2H-WSe2, cobalt interstitial, each chemical potential set to the energy per atom of the pure element
functional: hybrid DFT (HSE06)
remark: a lower state may be missing; a hybrid suits this metal reservoir poorly; not checked against measurements
defect formation energy E^f for a mid-gap Fermi level: 1.51 eV
equilibrium charge state for a mid-gap Fermi level: 1 e
energy of formation for net charge +1 with the electron chemical potential at the VBM: 0.76 eV
energy of formation for net charge 0 with the electron chemical potential at the VBM: 1.96 eV